Simulation summary

At the DFT-PBEsol level, PdPtS2 (I4122) shows a shear modulus (Hill average) of 26.45 GPa, a Young's modulus (Hill average) of 74.33 GPa, a highest zone-centre vibration of the computed cell of 448.1 cm⁻¹, an energy of mixing from PtS and PdS in the P42/mmc structure of -0.812 meV/atom and a Poisson's ratio (Hill average) of 0.405.
According to SevenNet-0 (machine-learned potential), Cs6OBr3Cl (R-3c) has a shear modulus (Hill average) of 5.05 GPa, a Young's modulus (Hill average) of 13.14 GPa, an elastic constant C11 of 17.89 GPa, an elastic constant C12 of 7.92 GPa, an elastic constant C13 of 6.81 GPa and an elastic constant C33 of 19.36 GPa.
According to Stillinger-Weber (force field), Cd2Zn2Te3Se (R3m) has a shear modulus (Hill average) of 22.84 GPa, a Young's modulus (Hill average) of 59.56 GPa, an elastic constant C11 of 83.26 GPa, an elastic constant C12 of 35.19 GPa, an elastic constant C13 of 32.97 GPa and an elastic constant C33 of 86.81 GPa.
According to SevenNet-0 (machine-learned potential), In3Ga3As2PSb3 (Pm) has a shear modulus (Hill average) of 16.11 GPa, a Young's modulus (Hill average) of 42.85 GPa, a highest zone-centre vibration of the computed cell of 285.2 cm⁻¹ and an energy of mixing from InGaAsSb and InGaPSb in the Pm structure of 3.053 meV/atom.
At the DFT-PBE level, half-Heusler YPtSb shows a shear modulus (Hill average) of 47.00 GPa, a Young's modulus (Hill average) of 121.2 GPa, an elastic constant C11 of 157.0 GPa, an elastic constant C12 of 65.44 GPa, an elastic constant C44 of 47.85 GPa and a Poisson's ratio (Hill average) of 0.289.
At the DFT-PBE level, MgZnO2 (P3m1) shows a shear modulus (Hill average) of 44.47 GPa, a Young's modulus (Hill average) of 118.9 GPa, an elastic constant C11 of 188.9 GPa, an elastic constant C12 of 99.90 GPa, an elastic constant C13 of 86.63 GPa and an elastic constant C33 of 169.3 GPa.
At the PET-MAD-S 1.6 (machine-learned potential) level, ordered Sn0.0625Ge0.0625Si0.875 (Amm2) shows a shear modulus (Hill average) of 50.73 GPa, a Young's modulus (Hill average) of 126.1 GPa, a highest zone-centre vibration of the computed cell of 503.7 cm⁻¹ and an energy of mixing from GeSi7 and SnSi7 in the Pmm2 structure of 3.927 meV/atom.
According to DFT-PBE, ordered Zn0.25Cd0.75O (P-43m) has a shear modulus (Hill average) of 21.86 GPa, a Young's modulus (Hill average) of 61.13 GPa, an energy of mixing from CdO and ZnO in the F-43m structure of 13.21 meV/atom, a Poisson's ratio (Hill average) of 0.399, a longitudinal speed of sound in a polycrystal of 4.585 km/s and a transverse speed of sound in a polycrystal of 1.883 km/s.
At the SevenNet-0 (machine-learned potential) level, NaYBi (I4/mmm) shows a shear modulus (Hill average) of 4.31 GPa, a Young's modulus (Hill average) of 12.06 GPa, an elastic constant C11 of 22.27 GPa, an elastic constant C12 of 20.14 GPa, an elastic constant C13 of 15.88 GPa and an elastic constant C33 of 35.40 GPa.
At the PET-MAD-S 1.6 (machine-learned potential) level, SnPtTe4 (Imma) shows a shear modulus (Hill average) of 15.82 GPa, a Young's modulus (Hill average) of 39.65 GPa, a Poisson's ratio (Hill average) of 0.253, a longitudinal speed of sound in a polycrystal of 2.575 km/s, a transverse speed of sound in a polycrystal of 1.480 km/s and an elastic Debye temperature of 154.8 K.
At the PET-OMAD-S (machine-learned potential) level, Mg2Be4PN3 (Cm) shows a shear modulus (Hill average) of 82.48 GPa, a Young's modulus (Hill average) of 204.2 GPa, a highest zone-centre vibration of the computed cell of 894.9 cm⁻¹, an energy of mixing from MgBe2N2 and MgBe2P2 in the P-3m1 structure of 187.3 meV/atom, a Poisson's ratio (Hill average) of 0.238 and a longitudinal speed of sound in a polycrystal of 9.336 km/s.
At the EAM (force field) level, Ni2Cu5 (C2/m) shows a shear modulus (Hill average) of 58.18 GPa, a Young's modulus (Hill average) of 154.7 GPa, a Poisson's ratio (Hill average) of 0.330, a longitudinal speed of sound in a polycrystal of 5.089 km/s, a transverse speed of sound in a polycrystal of 2.566 km/s and an elastic Debye temperature of 377.5 K.
At the DFT-PBEsol level, Al3As2Sb (I-4m2) shows a shear modulus (Hill average) of 35.01 GPa, a Young's modulus (Hill average) of 89.02 GPa, an elastic constant C11 of 118.7 GPa, an elastic constant C12 of 27.54 GPa, an elastic constant C13 of 48.98 GPa and an elastic constant C33 of 95.57 GPa.
According to EAM (force field), PdAu7 (Fm-3m) has a shear modulus (Hill average) of 30.49 GPa, a Young's modulus (Hill average) of 86.32 GPa, an elastic constant C11 of 192.4 GPa, an elastic constant C12 of 159.9 GPa, an elastic constant C44 of 46.42 GPa and a highest zone-centre vibration of the computed cell of 140.5 cm⁻¹.
According to DFT-PBE, ordered InAs0.2Sb0.8 (I-4m2) has a shear modulus (Hill average) of 19.93 GPa, a Young's modulus (Hill average) of 51.00 GPa, an elastic constant C11 of 69.10 GPa, an elastic constant C12 of 17.66 GPa, an elastic constant C13 of 29.49 GPa and an elastic constant C33 of 55.02 GPa.
At the PET-OMat-S (machine-learned potential) level, In4Sb3As (P-43m) shows a shear modulus (Hill average) of 18.58 GPa, a Young's modulus (Hill average) of 47.74 GPa, an elastic constant C11 of 52.42 GPa, an elastic constant C12 of 29.16 GPa, an elastic constant C44 of 25.44 GPa and a Poisson's ratio (Hill average) of 0.284.
According to SevenNet-0 (machine-learned potential), Cs4GaB3Se12 (P1) has a shear modulus (Hill average) of 3.37 GPa, a Young's modulus (Hill average) of 9.04 GPa, a highest zone-centre vibration of the computed cell of 524.9 cm⁻¹, an energy of mixing from CsBSe3 and CsGaSe3 in the P21/c structure of 3.699 meV/atom, a Poisson's ratio (Hill average) of 0.342 and a longitudinal speed of sound in a polycrystal of 1.858 km/s.
At the DFT-PBE level, ordered GaP0.5As0.5 (C2) shows a shear modulus (Hill average) of 45.81 GPa, a Young's modulus (Hill average) of 112.4 GPa, a Poisson's ratio (Hill average) of 0.227, a longitudinal speed of sound in a polycrystal of 5.321 km/s, a transverse speed of sound in a polycrystal of 3.162 km/s and an elastic Debye temperature of 370.7 K.
At the GFN1-xTB (tight binding) level, 3R-MoSeS (R3m) (remark: doubtful: it relaxed to a cell whose proportions differ from the given one's by over 8%) shows a shear modulus (Hill average) of 28.42 GPa, a Young's modulus (Hill average) of 71.73 GPa, an elastic constant C11 of 140.2 GPa, an elastic constant C12 of 35.60 GPa, an elastic constant C13 of 10.98 GPa and an elastic constant C33 of 80.45 GPa.
According to MACE-MPA-0 (machine-learned potential), Si7CGe6 (Cm) has a shear modulus (Hill average) of 36.62 GPa, a Young's modulus (Hill average) of 93.93 GPa, a Poisson's ratio (Hill average) of 0.282 and a Vickers hardness (empirical estimate) of 5.530 GPa.
According to MACE-MPA-0 (machine-learned potential), LaSnPb2 (P4/mmm) has a shear modulus (Hill average) of 20.73 GPa, a Young's modulus (Hill average) of 54.90 GPa, a highest zone-centre vibration of the computed cell of 111.5 cm⁻¹, an energy of mixing from LaPb3 and LaSn3 in the Pm-3m structure of 8.224 meV/atom, a Poisson's ratio (Hill average) of 0.324 and a longitudinal speed of sound in a polycrystal of 2.905 km/s.
According to SevenNet-l3i5+D3(BJ) (machine-learned potential), CuGaPCl (R3m) has a shear modulus (Hill average) of 25.90 GPa, a Young's modulus (Hill average) of 68.23 GPa, an elastic constant C11 of 113.7 GPa, an elastic constant C12 of 47.27 GPa, an elastic constant C13 of 37.04 GPa and an elastic constant C33 of 94.46 GPa.
According to DFT-PBEsol, ordered CdTe0.75Se0.25 (P-43m) has a shear modulus (Hill average) of 14.33 GPa, a Young's modulus (Hill average) of 38.77 GPa, a highest zone-centre vibration of the computed cell of 165.9 cm⁻¹, an energy of mixing from CdTe and CdSe in the F-43m structure of 9.787 meV/atom, a Poisson's ratio (Hill average) of 0.353 and a longitudinal speed of sound in a polycrystal of 3.297 km/s.
According to PBE+D3(BJ), SbAs3P4 (P1) (remark: doubtful) has a shear modulus (Hill average) of 26.30 GPa, a Young's modulus (Hill average) of 64.77 GPa and a Poisson's ratio (Hill average) of 0.231.